According to GGA-PBEsol, scandium-doped AlN, hexagonal BN-like polymorph with planarity enforced, 16.7% cation-site doping (stress-free, one quasi-random Al40Sc8N48 cell) has a lattice constant a of 3.368 Å and a lattice constant c of 4.208 Å.
At the r2SCAN meta-GGA level, a Ga atom (bonded to 5 O at 1.87 to 1.96 Å) in a-InGaZnO (In:Ga:Zn = 2:2:1) (defect-free, quenched sample 1) (remark: such values missed their lab check; a learned potential made the glass) shows a quadrupole coupling C_Q of ⁷¹Ga of 19.9 MHz and a field-gradient asymmetry η of 0.53.
According to r2SCAN+rVV10 on rescaled rev-vdW-DF2 geometries, substitutional Ir on one Si site 6.1 Å below the Si-terminated CoSi$_{2}$(111) surface (remark: the same calculation in rev-vdW-DF2 missed its lab check on pure metals; the thin clean slab is slightly more stable with its upper planes slid) has a substitution energy (Ir taken from solid Ir, Si returned to solid Si) of 0.41 eV.
At the transition-state theory on r2SCAN+rVV10 level, the reaction O-H* + HfCl4 → O-HfCl3* + HCl at a full inhibitor layer of butylphosphonic acid (bound by BuPO3H2 + OH* → PC4H10O3* + H2O; 3.3 per nm²), less one molecule per cell, on amorphous HfO2 with 6.7 OH per nm² (1.19 nm² cell, gas at 10 Pa) (remark: not checked against measurements; an unconfirmed saddle; one patch of a glass that a learned potential made; with estimated vibrations) shows a Arrhenius activation energy of the reaction from the adsorbed state (250 °C) of 0.23 eV, a log10 of the prefactor of the reaction from the adsorbed state in s⁻¹ (250 °C) of 13.1, a log10 of the rate constant of the reaction from the adsorbed state in s⁻¹ (250 °C) of 10.9 and a log10 of the reaction probability per collision (250 °C) of 0.0.